{"formula": "Cl interstitial in amorphous InGaZnO₄", "case": "where at net charge -1 it sits as a chloride ion forming a 2.42 Å Cl–Zn bond plus 2.95 Å and 2.96 Å Cl–In bonds, electron chemical potential at the CBM, referred to (1/2)Cl₂", "xc": "DD-PBE0", "remark": "a learned potential made the glass; not checked against measurements; one site in one model", "formation energy in charge state -1 [eV]": -0.63}
{"formula": "CH₃CH₂O on Ir(111) with 11.6 preadsorbed F atoms per nm²", "case": "periodic surface cell of 1.03 square nanometres", "xc": "r²SCAN+rVV10//rev-vdW-DF2", "remark": "the same calculation in rev-vdW-DF2 missed its lab check on clean surfaces", "reaction energy to form it from the gases CH₄, H₂O and H₂ [eV]": 0.67, "ΔΔE_ads vs. clean surface (positive = weaker binding) [eV]": -0.81}
{"formula": "BHOC(CH₃)(CHC(CH₃)(O))* on Rh(111)", "xc": "RPBE//rev-vdW-DF2", "remark": "the same calculation in rev-vdW-DF2 missed its lab check", "E_form using BH₃, H₂O, CH₄ and H₂ gases as references [eV]": 4.57}
{"formula": "Ru(tmm) adsorbed on Ru(10-15)", "case": "tmm: trimethylenemethane", "xc": "rev-vdW-DF2", "remark": "this method missed its lab check", "formation energy, ΔE_form, using solid Ru, CH₄ gas and H₂ gas as references [eV]": 2.38}
{"formula": "CHC* on Mo(110)", "xc": "rev-vdW-DF2", "remark": "this method missed its lab check", "formation energy relative to CH₄(g) and H₂(g) [eV]": 1.04}